non-crystalline Ga2O3, Ga atom (neighbours O at 1.86, 1.86, 1.87 and 1.90 Å; nearest metal Ga at 2.85 Å), defect-free, quenched sample 3 by HSE06 ΔSCF on r2SCAN geometries (remark: not checked against measurements; a learned potential made the glass) -> core-level Ga 2p binding-energy shift (relative to its element's mean in the defect-free film) 0.22 eV
AlMe2(OiPr) adsorbed on Si(100)-(2×1), with one F on each dimer atom, coverage 0.85 per nm², reacted: AlC5H13OF (with F from the surface, on Si) by r2SCAN+rVV10 (remark: not checked against measurements; counts from the monomer, though the vapour can be largely dimers; other products may be lower) -> reactive adsorption energy from the gas (negative if exothermic) -2.03 eV
TiN(001)/a-SiO2/TiN(001) stack with 1.7 extra O atoms per nm², Si atom (bonded to 4 O at 1.61 to 1.65 Å; 3.6 Å into the amorphous SiO2 from the electrode's outer plane) in a stack by PBEsol ΔSCF on r2SCAN geometries (remark: atoms' shifts narrowly missed their lab check; one small model of the interface; the shift's zero is unsure by a few tenths of an eV; the frozen core made Si's shifts 12% too large in test molecules) -> core-level Si 2p binding-energy shift (relative to the mean line 3 to 5.5 Å from the metal in the amorphous SiO2) -0.45 eV, initial-state part of the Si 2p shift (relative to the mean line 3 to 5.5 Å from the metal in the amorphous SiO2) -0.24 eV, final-state (screening) part of the Si 2p shift (relative to the mean line 3 to 5.5 Å from the metal in the amorphous SiO2) -0.21 eV
CH3Br_ad → CH3_ad + Br_ad on Al-terminated γ-TiAl (110) by rev-vdW-DF2 (remark: this method missed its lab check) -> activation barrier from the adsorbed reactant 0.68 eV, energy of the transition state relative to the gas-phase reactant 0.31 eV
the reaction Ru(dmbd)(CO)3* → Ru(CH3C(CH)C(CH2)CH3)(CO)3* + H* on Ru(10-15), dmbd: 2,3-dimethylbutadiene by RPBE//rev-vdW-DF2 (remark: this method puts whole depositions too far uphill) -> reaction energy (each species adsorbed separately) -1.38 eV
rutile SnO2 (P42/mnm), Mg on Sn's site, in its lowest form at each charge by HSEsol (remark: not checked against measurements) -> transition level above valence band (-1/-2) 1.13 eV, pressure coefficient of the transition level's height above the valence band (-1/-2) 0 meV/GPa, pressure coefficient of the transition level's depth below the conduction band (-1/-2) 53 meV/GPa
Mo(NH2)Cl2* decomposition to Mo(NH2)Cl* + Cl* over Mo/N-terminated β-Mo2N(001) by optB88-vdW//rev-vdW-DF2 (remark: this method puts whole depositions too far uphill; the program warned about an electronic state) -> reaction energy (each species adsorbed separately) -0.22 eV
Co at the Ir(111)/TiN(111) coincidence interface with N-terminated TiN, one solute atom per 1.02 nm², matched at 16:13 surface cells, rotated by 13.9°, TiN strained by 0.8% and 0.8% by DFT (r2SCAN) (remark: this method missed its lab check; an idealized interface, with no sites tried inside the TiN) -> Rice-Wang change in the work of separation per solute atom (negative if embrittling) (solute on the TiN fracture surface) 0.10 eV, change in the work of separation per area (solute on the TiN fracture surface) 0.02 J/m²
gas-phase insertion pathway from SiH2Cl2 + SiH2 to SiH3SiHCl2 by ωB97X-D3(BJ) -> Si-H distance (broken bond, in the product) 3.15 Å, Si-H Mayer bond order (broken bond, in the product) 0.00, Si-Si distance (new bond in the product) 2.32 Å, Si-Si Mayer bond order (new bond in the product) 0.93, Si-H distance (new bond in the product) 1.49 Å, Si-H Mayer bond order (new bond in the product) 0.95
rock-salt magnesium oxide, P substituting for O (P(O)), charge -1, no free-carrier scattering, 1e20 defects/cm³ by HSE06 (partly with r2SCAN force constants) + T-matrix and Boltzmann transport (remark: the same calculation in r2SCAN missed its lab check on dopants that give free carriers; the defect's scattering is probably a little low) -> lattice thermal conductivity at 300 K (with only the defect's force-constant change) 38.9 W/(m K)
W(110)/m-HfO2(010)/W(110) stack with 5.6 extra O atoms per nm², W atom (bonded to 1 O at 2.04 Å and 10 W at 2.71 to 3.18 Å; bonded to the added O; 4.4 Å into the electrode from the electrode's outer plane) at interstitial O (3.5 Å into the electrode from the electrode's outer plane) in a stack by r2SCAN ΔSCF (remark: atoms' shifts narrowly missed their lab check; one small model of the interface) -> core-level W 4f binding-energy shift (relative to the same atom without the defect) 0.19 eV
dissociation of Ru(CH3C(O)CC(CH3)O)* into Ru* and CH3C(O)CC(CH3)O* on Al-terminated RuAl(100) by r2SCAN+rVV10//rev-vdW-DF2 (remark: the same calculation in rev-vdW-DF2 missed its lab check) -> activation barrier from the adsorbed reactant 0.85 eV